Pd5InAl2 (Cmmm), (221) surface | r²SCAN | work function 4.72 eV
langbeinite-type Ba$_{2}$O$_{12}$Si$_{3}$Zr$_{2}$ | an estimate of Ce³⁺'s light (r2SCAN+U ΔSCF and a learned potential's force constants, scaled to measurement) (remark: in a strongly distorted host) | estimated E$_{em}$ (Ce³⁺, 5d→4f) 3.74 eV
Ni6Pt5 (P1) | r²SCAN | largest atom-resolved magnetic moment 0.99 Bohr magnetons | μ_0M_s 0.57 T | abs(P(E$_{F}$)) 57 % | energy gain of the FM state over the most stable alternative spin configuration 50 meV per magnetic atom
N$_{5}$Sc$_{4}$Ta (I4/m, No. 87) | r²SCAN | incompressibility 242 GPa
LaPdSb2 (P4/nmm), compare: mixture | BEEF-vdW | formation energy calculated with the BEEF-vdW functional -0.856 eV per atom | Bayesian error estimate for the energy of formation (BEEF-vdW) 0.129 eV per atom | spread in the energy relative to the mixture of competing phases 39 meV/atom | proportion of ensemble members predicting it to be more stable than the competing-phase mixture 73 %
B$_{4}$CrSc (Pbam, No. 55) | r²SCAN | average volume per atom 9.0 Å³/atom
TaW$_{2}$ (Fmmm, No. 69) | r²SCAN | magnetization M 0.00 μB/atom
Cu$_{3}$O$_{7}$Sr$_{2}$Y (Pmmm, No. 47) | r2SCAN+rVV10 | largest atom-resolved magnetic moment 0.37 Bohr magnetons | μ_0M_s 0.00 T | abs(P(E$_{F}$)) 0.00 % | energy gain of the FM state over the most stable alternative spin configuration -17 meV per magnetic atom
Lu$_{7}$Ru$_{2}$S$_{2}$ (Imm2, No. 44) | r²SCAN | average volume per atom 21.9 Å³/atom
AgZnAl2 (R-3m) | r²SCAN | shear modulus μ 41 GPa | E-modulus 106 GPa
GeLi$_{2}$Mg (F-43m, No. 216) | r2SCAN+rVV10 | incompressibility 45 GPa
Mg$_{3}$RhSn (Cmcm, No. 63), neutral Mg vacancy ($\mathrm{V_{Mg}}$), Mg-rich | GGA-PBEsol | energy of formation 0.86 eV
AgCo2Te4 (Fd-3m) | r²SCAN | shear modulus μ 23 GPa | E-modulus 63 GPa
Ca3Ga2N4 (C2/c) | G0W0 from r2SCAN | theoretical QP gap at the G0W0 level 3.48 eV
Nb2C (P-3m1), dilute Ge solute | r²SCAN | ΔH$_{sol}$(Ge on C site) 2.29 eV | ΔH$_{sol}$(Ge on C site) at saturation 3.82 eV | volume change per Ge atom substituting for C 12.0 Å³
cubic CNb, dilute Ge impurity | r²SCAN | ΔH$_{sol}$(Ge on C site) 3.71 eV | ΔH$_{sol}$(Ge on C site) at saturation 3.71 eV | volume change per Ge atom substituting for C 12.7 Å³
PbS (Cmcm, No. 63), S self-interstitial ($\mathrm{S_{i}}$) | the study of a defect in HSE06 (with r2SCAN+rVV10's lattice and size correction) | HSE06 donor charge transition level below the conduction band minimum 1.37 eV | distance of the deepest charge transition level from the closer band edge, calculated with HSE06 0.29 eV
HfNi$_{2}$Sb (P6$_{3}$/mmc, No. 194) | GGA-PBEsol | crystal density 11.32 g/cm³ | energy relative to the most stable decomposition products 11 meV/atom | density of states at the Fermi level 0.69 per eV per atom
Ag2CdSiSe2S2 (Pc) | r²SCAN | average volume per atom 24.0 Å³/atom
(10-14) CHfNTi surface (R3m, No. 160) | r²SCAN | E$_{ads}$(O) from r2SCAN -0.332 eV
SnHgTl2Te4 (I-42m, tetragonal) | a search for surface states (r2SCAN+rVV10) (remark: may differ on a face or cut of like energy; a narrow gap among heavy atoms, without spin-orbit coupling) | theoretical band gap narrowing due to unoccupied surface states 0.00 eV | theoretical intrusion of filled surface bands into the bulk gap 0.00 eV | theoretical part of the energy gap E$_{g}$ taken up by surface states 0.00 eV
In2TeSe (P-6m2), (0001) surface | r2SCAN+rVV10 (remark: from the mean of two unlike faces) | electron affinity (semilocal DFT) 4.57 eV | ionisation potential from a semi-local functional 4.98 eV
Zr2CuSb3 (P-4m2) | GGA-PBEsol | shear modulus μ 51 GPa | E-modulus 130 GPa
MgPt$_{2}$Si (Cmcm, No. 63) | r²SCAN | magnetization M 0.00 μB/atom